## low-density a-InGaZnO4 (ρ = 5.53 g/cm³), O atom (bonded to 3 Ga; 2.99 Å from the defect) at interstitial H (charge -1; as H on metal; nearest metals Zn at 1.6 Å, Ga at 2.0 Å, Zn at 3.0 Å, Zn at 3.1 Å and In at 3.2 Å)
HSE06 on r²SCAN geometries results
remark: such values missed their lab check; a learned potential made the glass; usually not the lowest form at this charge
oxygen-17 quadrupolar coupling C_Q: 5.99 MHz

## bixbyite indium(III) oxide, interstitial H neighboring substitutional Si on the In site, charge +2, on the In site with 6 O at 2.13 to 2.23 Å
DFT-r2SCAN results
remark: such values missed their lab check, which had only other elements
initial-state chemical shift of the indium 3d binding energy for one atom 4.6 Å from the centre of the defect, referenced to the perfect lattice: 0.91 eV

## amorphous In-Ga-Zn oxide (In:Ga:Zn = 2:1:3), O atom (bonded to 1 In, 1 Ga and 1 Zn; 3.70 Å from the defect) at interstitial H (charge +1; as a hydroxyl; nearest metals Ga at 2.4 Å, In at 2.6 Å, In at 2.7 Å, In at 2.8 Å and In at 3.1 Å)
HSE06 on r²SCAN geometries results
remark: such values missed their lab check; a learned potential made the glass
oxygen-17 quadrupolar coupling C_Q: 5.12 MHz

## gas-phase reaction SiH3N(CH3)2 → SiH3NCH3 + CH3
PBE0-D3(BJ) results
remark: not checked against measurements
molar enthalpy of reaction at 298 K: 345.0 kJ mol⁻¹
entropy change of the reaction at 298 K and 1 bar: 181 J/(mol K)

## gas-phase ion-pair formation e⁻ + Zr(NMe2)(OH) → Zr(NMe2)⁺ (rearranged) + OH⁻ + e⁻
PBE0-D3(BJ)//ωB97X-D3(BJ) results
remark: not checked against measurements; a ground state's spin is unsure
minimum energy thermochemically required for the reaction at 0 K: 9.37 eV

## pristine Rh(111), S atom (bonded to H and C, and to 2 Rh of the surface) of intact adsorbed BuSH, coverage 1.01 per nm²
r²SCAN ΔSCF on r²SCAN+rVV10 geometries results
remark: not checked against measurements; at best metastable, as a reacted form is lower
core-level S 2p3/2 binding-energy shift (relative to S bonded to H and C in gaseous BuSH, after adding the adsorbate-free surface's work function): 0.09 eV
initial-state part of the S 2p3/2 shift (relative to S bonded to H and C in gaseous BuSH, after adding the adsorbate-free surface's work function): 3.49 eV
final-state (screening) part of the S 2p3/2 shift (relative to S bonded to H and C in gaseous BuSH, after adding the adsorbate-free surface's work function): -3.40 eV

## SiO2 (amorphous, 4.1 surface OH per nm²), C atom (in a molecule with no bond to the surface; bonded to 3 H and Si; one of 3 alike) of intact adsorbed SiMe3(NEt2), coverage 0.69 per nm²
r²SCAN ΔSCF on r²SCAN+rVV10 geometries results
remark: not checked against measurements; one small patch, and a learned potential made the glass; the surface is metastable, as it has a lower form; at best metastable, as a reacted form is lower
core-level C 1s binding-energy shift (relative to C bonded to 3 H and Si in gaseous SiMe3(NEt2)): -0.09 eV
initial-state part of the C 1s shift (relative to C bonded to 3 H and Si in gaseous SiMe3(NEt2)): 0.58 eV
final-state (screening) part of the C 1s shift (relative to C bonded to 3 H and Si in gaseous SiMe3(NEt2)): -0.67 eV

## bare monoclinic HfO2(-111), reaction ZrCl4 → ZrCl3* + Cl* (dissociative adsorption), 1.31 nm² cell
transition-state theory on rev-vdW-DF2//r²SCAN+rVV10 results
remark: r2SCAN+rVV10 missed its lab check on barriers
log10 of the rate coefficient in s⁻¹ for crossing the barrier out of the adsorbed state at 100 °C: 6.6
log10 of the rate coefficient in s⁻¹ for crossing the barrier out of the adsorbed state at 200 °C: 7.9
log10 of the rate coefficient in s⁻¹ for crossing the barrier out of the adsorbed state at 300 °C: 8.8
log10 of the rate coefficient in s⁻¹ for crossing the barrier out of the adsorbed state at 400 °C: 9.4

## ordered Hf0.5Zr0.5O2 (space group Pc), substitutional W on the Hf site, net spin 1 μB at charge +1 and 2 μB at charge 0
HISS results
remark: such values missed their lab check
reorganization energy in charge state +1, from the optimized geometry of charge state 0: 1.02 eV
Huang–Rhys factor S for relaxation in charge state +1 from the geometry of charge state 0: 18
energy of the effective phonon mode at charge +1, 1D configuration coordinate for the +1/0 transition: 51 meV
reorganization energy in charge state 0, from the optimized geometry of charge state +1: 1.04 eV
Huang–Rhys factor S for relaxation in charge state 0 from the geometry of charge state +1: 18
energy of the effective phonon mode at charge 0, 1D configuration coordinate for the +1/0 transition: 50 meV

## gaseous SiBr3, name: tribromosilyl radical
CCSD(T)//ωB97X-D3(BJ) results
remark: not checked against measurements
VIE: 8.65 eV
vertical electron affinity (VEA): 2.17 eV
EA (adiabatic): 3.13 eV
VDE (anion): 3.84 eV

## a-In–Ga–Zn–O with cation ratio In:Ga:Zn = 4:1:1, In atom (bonded to 5 O; to 6 O without the defect; 3.18 Å from the defect) at interstitial H (charge -1; as H on metal; nearest metals Zn at 1.7 Å, In at 2.1 Å, Ga at 2.2 Å, In at 3.2 Å and In at 3.7 Å)
DFT-r2SCAN results
remark: such values missed their lab check, which had only other elements; a learned potential made the glass; usually not the lowest form at this charge; includes a lasting rearrangement of the glass
C_Q(¹¹⁵In): 199 MHz
asymmetry parameter of the nuclear quadrupole interaction: 0.43

## pristine Mo(110), C atom (bonded to H and 2 N, and to 2 Mo of the surface) of intact adsorbed 1,2,4-triazole, coverage 0.89 per nm²
PBEsol ΔSCF on r²SCAN+rVV10 geometries results
remark: not checked against measurements
core-level C 1s binding-energy shift (relative to C bonded to H and 2 N in gaseous triazole, 1.32 and 1.34 Å from its heavy neighbours, after adding the adsorbate-free surface's work function): -2.07 eV

## amorphous In-Ga oxide (In:Ga = 1:5), O atom (bonded to 2 In and 2 Ga; 3.66 Å from the defect) at an O vacancy (charge +2; the missing O was bonded to 3 Ga; nearest metals Ga at 2.0 Å, Ga at 2.1 Å, Ga at 2.5 Å, In at 3.0 Å and Ga at 3.3 Å)
DFT-r2SCAN results
remark: such values missed their lab check; a learned potential made the glass
oxygen-17 quadrupolar coupling C_Q: 1.90 MHz
asymmetry parameter of the nuclear quadrupole interaction: 0.66

## rutile tin dioxide, substitutional Li on the Sn site, charge -3
DFT-HSE06 results
distance between Li and its 2 nearest O neighbours: 2.10 Å
spring constant along the Li–O axis for each of the 2 nearest O atoms: 0.1 eV/Å²
interatomic distance r(Li–O) to the 3rd through 6th closest O atoms: 2.15 Å
k_stretch(Li–O) for the 3rd–6th nearest O: -0.3 eV/Å²

## the reaction CH3CC* → CH3C* + C* on Al-terminated γ-TiAl(110)
r²SCAN+rVV10//rev-vdW-DF2 results
remark: the same calculation in rev-vdW-DF2 missed its lab check; the slab's lower magnetic state isn't used
E_TS − E_IS, with the adsorbed reactant as initial state: 1.28 eV

## CH3C(CH)OH* on Cu(111)
rev-vdW-DF2 results
remark: this method missed its lab check
formation energy taking CH4(g), H2O(g) and H2(g) as reference states: 3.42 eV

## diamond cubic silicon (space group Fd-3m), Fe at a substitutional site, in its lowest form at each charge
DFT-HSE06 results
remark: the spin is unsure
charge-state transition level (1+/0) referenced to the VBM: 0.10 eV
linear pressure coefficient of ε(+1/0) − E_VBM: 2 meV/GPa
rate of change with pressure of E_C − E_T for the (+1/0) level: -20 meV/GPa
observed: Si (Fd-3m): defect level above the valence band 0.4 eV (for Fe, donor, heat-treatment centre attributed mostly to Fe)

## Pt(MeCp)(CH2)(CH3)2 adsorbed on Pt(111)
optB88-vdW//rev-vdW-DF2 results
remark: the same calculation in rev-vdW-DF2 missed its lab check
formation energy E_f with respect to solid platinum and gaseous CH4 and H2: 7.26 eV

## GaN (wurtzite), Gd content 8.33% of cation sites, (0001) film at +2% biaxial strain, one quasi-random Ga44Gd4N48 cell, single domain
r²SCAN+rVV10 results
remark: this method missed its lab check
effective piezoelectric coefficient d33,f of a clamped film along the film normal: 4.36 pm/V

## Al7BN8 (space group Cm), substitutional La on the B site, an ordered alloy, in the growth that favours it most, with chemical potentials relative to the elements of -1.24 eV for La and -0.52 eV for B
r²SCAN with HSE06 band edges results
remark: the host itself is unstable; the chemical potentials are unsure; not converged with the cell's size; not checked against measurements
formation energy at the VBM for charge state 0: -0.02 eV
E_form (E_F at midgap): -0.02 eV

## the aqueous cleavage of the Si-Si bond of SiH2(SiH3)-SiH3 (a cluster model of silicon) by HF, no further explicit waters, etchant at 1 mol/L, direct path with no adduct
r²SCAN-D4/SMD//B3LYP-D4 results
remark: this method missed its lab check
activation free energy at 25 °C (largest rise from the reactants or any earlier minimum): 174.6 kJ mol⁻¹
decadic logarithm of the Eyring–Polanyi rate per bond in s⁻¹ at 25 °C with etchant at 1 mol dm⁻³: -17.8

## AlAs (space group F-43m), extrinsic stacking fault on (111)
DFT-r2SCAN results
remark: not checked against measurements
fault energy per unit area: 24.5 mJ/m²
unrelaxed fault energy: 25.4 mJ/m²

## gas-phase negative ion formation via e⁻ + WO(NH2)2 → W(NH2)2 + O⁻
B2GP-PLYP-D3(BJ)//ωB97X-D3(BJ) results
remark: not checked against measurements; a ground state's spin is unsure
minimum energy thermochemically required for the reaction at 0 K: 6.93 eV

## the reaction AlBrI* → AlBr* + I* on Al/Sc-terminated Al3Sc(111)
RPBE//rev-vdW-DF2 results
E_TS − E_IS, with the adsorbed reactant as initial state: 0.06 eV